DFT results

AlCl3 adsorbed on hydroxylated anatase TiO2(001), with 4.7 terminal OH per nm², coverage 0.78 per nm², intact by rev-vdW-DF2//r²SCAN+rVV10 (remark: not checked against measurements; the real surface's reconstruction is left out) → ΔE_ads relative to ½ Al2Cl6(g) -1.37 eV
bcc W(100) roughened by 0.25 monolayer of its own atoms on random lattice sites, mean of 2 samples, 161 Å² surface cell by PBEsol + Boltzmann transport (remark: the same calculation in r2SCAN missed its lab check; the bare face reconstructs in this cell) → surface diffuseness 1 − p (0 = fully specular) 0.832, surface-scattering contribution to the resistivity–thickness product per surface, thick-film limit 14.40 μΩ cm nm
bare (111)-oriented copper surface, ordered monolayer of the phosphonic acid C10H6F17O3P (R-PO(OH)2 → RPO3H* + ½ H2, R = 1H,1H,2H,2H-perfluorodecyl) by optB88-vdW on rev-vdW-DF2 geometries (remark: not checked against measurements; a small difference, which magnifies errors) → incremental reaction energy per added molecule (2.60 → 3.04 nm⁻², negative if exothermic) -4.9 eV, incremental reaction energy per added molecule (3.04 → 3.64 nm⁻², negative if exothermic) -3.6 eV
H2O adsorbed on Si0.5Ge0.5(100) with OH on the Si and H on the Ge of each dimer, on alternate sides of the row, coverage 0.82 per nm², intact by RPA@PBEsol//r²SCAN+rVV10 (remark: not checked against measurements; one random arrangement of the alloy) → electronic adsorption energy ΔE_ads, exothermic negative -0.54 eV
amorphous SiO2 with 4.1 OH per nm², bis(acetylacetonato)dicarbonylruthenium adsorbed on a full inhibitor layer of (dimethylamino)trimethylsilane (bound by SiMe3(NMe2) + H* → SiC3H9* + C2H7N; 2.8 per nm²), 1.45 nm² cell by HSE06-D3(BJ)//r²SCAN+rVV10 (remark: not checked against measurements; one patch of a glass that a learned potential made; the slab has a lower form) → adsorption energy of the intact molecule, negative when bound -0.90 eV
gallium zinc oxide (amorphous, 1 Ga per 1 Zn), Zn atom (neighbours O at 1.88, 1.90, 2.05 and 2.23 Å; nearest metal Zn at 3.01 Å; 3.4 Å from the defect) at an O vacancy holding one H (charge 0; as H on metal; the missing O was bonded to 2 Ga and 1 Zn; nearest metals Zn at 1.8 Å, Ga at 1.9 Å, Zn at 2.5 Å, Ga at 2.8 Å and Ga at 3.3 Å) by HSE06 on r²SCAN geometries (remark: not checked against measurements; a learned potential made the glass; the isotropic part lacks core polarization; this form is never the stable one in HSE06) → isotropic ⁶⁷Zn hyperfine coupling constant 9.8 MHz, smallest-magnitude ⁶⁷Zn A-tensor principal component 9.2 MHz, zinc-67 principal hyperfine parameter A of intermediate magnitude 9.5 MHz, largest-magnitude principal value of the ⁶⁷Zn hyperfine tensor 10.8 MHz
all-amorphous HfO2-on-InGaZn4O7 stack, Hf atom (bonded to 5 O at 2.02 to 2.42 Å and 1 N at 2.16 Å; bonded to the added N; 0.3 Å into the amorphous HfO2 from the interface) at an O vacancy with added NH (charge 0; 1.2 Å into the amorphous InGaZn4O7 from the interface) in a stack by HSE06 (remark: one small model of the interface) → net charge on Hf from ground-state IAO population analysis 1.48 e
aqueous-phase reaction of F⁻/NH4⁺ with the low-k OSG model cluster SiF3–CH3 that breaks the Si–C bond, 3 further explicit waters, etchant at 1 mol/L, its parts already together, associative path by LC-ωPBE-D3(BJ)/SMD//B3LYP-D4 (remark: this method missed its lab check; the change with temperature is unreliable) → log10 of the per-bond transition state theory rate in s⁻¹ at 80 °C with 1 M preformed etchant complex -7.4
two-atom system of uncharged Ca and Pd in free space, lowest electronic state found, relative to the separate atoms by scalar-relativistic MP2 (remark: not checked against measurements) → pair interaction energy at an interatomic distance of 0.7 Å 538.2 eV, pair interaction energy at an interatomic distance of 0.8 Å 311.3 eV, pair interaction energy at an interatomic distance of 0.9 Å 185.9 eV, pair interaction energy at an interatomic distance of 1 Å 114.5 eV, pair interaction energy at an interatomic distance of 1.1 Å 71.62 eV, pair interaction energy at an interatomic distance of 1.2 Å 44.64 eV
β-Ga2O3 (C2/m), interstitial Ge, in the lowest form on its migration path by HSE06 (remark: a rival form or path lies close; not checked against measurements) → lowest principal value of the elastic dipole tensor for q = +2, E_F = E_VBM (positive = expansive) 20.2 eV, intermediate principal value of the elastic dipole tensor (positive = expansive) for charge state +2, Fermi level at the VBM 20.8 eV, largest principal value of the elastic dipole tensor in charge state +2 with the Fermi level at the VBM (positive for lattice expansion) 24.3 eV
oxygen vacancy (V_O) in amorphous indium gallium zinc oxide with In:Ga:Zn = 1:1:2, mean over samples, Fermi level at the conduction band minimum, against ½O2 by HISS (remark: a learned potential made the glass; not checked against measurements) → E_f + E_m (lowest formation energy, long-range migration barrier), q = +2 4.85 eV
amorphous phase of InGaZnO4 (3 K/ps quench), O atom (bonded to 1 In and 2 Ga; to 2 In and 1 Ga without the defect; 1.85 Å from the defect) at an O vacancy holding one H (charge +1; as H on metal; the missing O was bonded to 1 In and 2 Ga; nearest metals Ga at 1.5 Å, Ga at 2.0 Å, In at 2.5 Å, In at 3.2 Å and Ga at 3.6 Å) by r²SCAN (remark: such values missed their lab check; a learned potential made the glass; includes a lasting rearrangement of the glass) → C_Q(¹⁷O) 5.80 MHz, EFG asymmetry parameter η 0.38
an As dangling bond (backed by one As, one Ga and one In) near the interface of Al2O3 on As-terminated In0.5Ga0.5As(001), 1.4 Å into the In0.5Ga0.5As from interface 2, the lower As-terminated (001) face of In0.5Ga0.5As against Al2O3, total charge 0, reaction: As-H → bare As + H in a nearby bond by HSE06 + transition-state theory with a kT/h prefactor (remark: one path at one site in one model; the bonds that change differ from those named; the reactants have a lower arrangement; not checked against measurements) → log10 k_f (k_f in s⁻¹, ZPE-corrected) at 125 °C 5.4, log10 k_f (k_f in s⁻¹, ZPE-corrected) at 400 °C 8.7
Mn_Si substitutional defect at the (112) symmetric [1-10]-tilt grain boundary in C11b MoSi2, one solute atom per 0.82 nm² by PBEsol (remark: not checked against measurements) → free-surface minus interface segregation energy per solute atom (Rice-Wang, negative = embrittling), with the most stable site on either fracture surface 0.34 eV
indium zinc oxide (amorphous, 1 In per 1 Zn), In atom (neighbours O at 2.10, 2.16, 2.17, 2.20, 2.25 and 2.39 Å; nearest metal In at 3.01 Å; 2.65 Å from the defect) at interstitial H (charge 0; as H on metal; nearest metals Zn at 1.7 Å, In at 2.2 Å, Zn at 2.3 Å, In at 2.6 Å and Zn at 2.9 Å) by HSE06 on r²SCAN geometries (remark: a learned potential made the glass; the structure isn't a minimum in HSE06; this form is never the stable one in HSE06) → s-orbital spin population in the atom's PAW sphere -0.003 electrons, n_p↑ − n_p↓ within the atomic PAW sphere -0.003 electrons, local d spin magnetization in the PAW sphere 0.000 electrons
reaction Ni(PF3)4(g) + Al(CH3)3(g) → NiAl(s) + 4 PF3(g) + 3/2 C2H6(g) by CCSD(T) with measured sublimation enthalpies and rev-vdW-DF2's formation energy of the solid → ΔH_r at 298 K -0.19 eV
Ru (0001), bare, reaction nPrCOOH → C4H7O2* + H* (by C-H scission; nPrCOOH = butanoic acid), 1.01 nm² cell by r²SCAN+rVV10 → C–H separation at the saddle point for the bond that breaks 1.44 angstrom, lower bound on ν_imag of the transition state 782 cm-1, ΔE_ZPE of the transition state with respect to the isolated reactants -0.20 eV
Sc-doped Mo(110) (one substitutional Sc in the topmost layer) by r²SCAN+rVV10 on rescaled rev-vdW-DF2 geometries (remark: the same calculation in rev-vdW-DF2 missed its lab check on pure metals) → E_sub (Sc replacing Mo, solid Sc and Mo as references) -1.20 eV, solute segregation energy (zero at the corresponding site 4.4 Å deep, negative where this site is more stable) -1.06 eV
tetragonal Hf2Zn (I4/mmm), r2SCAN structure by LAK → Fermi velocity averaged over the Fermi surface 5.04 ×10⁵ m/s
hydrogenated amorphous silicon, with 10% H (modelled as H12Si108), one CH4 molecule, at one cell's bottleneck, in a ring of 16 Si atoms, centred 1.46 Å from the nearest atom of the undisturbed glass, closest contact H to H 1.82 Å by transition-state theory on r²SCAN+rVV10 (remark: not checked against measurements; a learned potential made the glass; uncertain by an order of magnitude or more; a real film may be far more permeable) → log_10 of the 25 °C dilute-gas permeability through that cell, expressed in mol s⁻¹ m⁻¹ Pa⁻¹ -53.6, log_10 of the 200 °C dilute-gas permeability through that cell, expressed in mol s⁻¹ m⁻¹ Pa⁻¹ -39.5, log_10 of the 400 °C dilute-gas permeability through that cell, expressed in mol s⁻¹ m⁻¹ Pa⁻¹ -32.3
diamond cubic Si (Fd-3m), interstitial C next to interstitial N, charge 0, Cs symmetry, local vibrational mode: the 6th highest of 6, mostly of atoms other than the defect's N and C by r²SCAN → fractional contribution of the defect's carbon atom to the kinetic energy of the mode 0.02, fractional contribution of the defect's nitrogen atom to the kinetic energy of the mode 0.02
adsorbed S atom on amorphous Al2O3 (7.2 OH/nm²), coverage 0.90 per nm² by RPBE-D3//r²SCAN+rVV10 (remark: not checked against measurements; one small patch, and a learned potential made the glass; the surface is metastable, as it has a lower form; at best metastable, as a reacted form is lower in r2SCAN+rVV10) → electronic adsorption energy ΔE_ads, exothermic negative -1.53 eV
cubic boron nitride, carbon substitutional on nitrogen by HSE06 (remark: not checked against measurements) → PL band width W(300 K) for electron capture by the 0 state 0.73 eV
β-Si3N4(0001) surface with 6.0 NH2 and 6.0 NH groups per nm², F atom (in F4H2MoN; bonded to Mo) of the adsorbed product of the step N-MoF5* + NH3 → N-MoF4(NH2)* + HF (earlier: MoF6 binds at N-H and loses F as HF), coverage 0.67 per nm² by PBEsol ΔSCF on r²SCAN+rVV10 geometries (remark: its lab check passed, but had no case like this; the product may have lower forms; less sure, as electrons probably drifted into a level that the hole pulls down) → F 1s core ionization energy (relative to the vacuum level of the surface with no adsorbate, calibrated using one experimental peak) 687.01 eV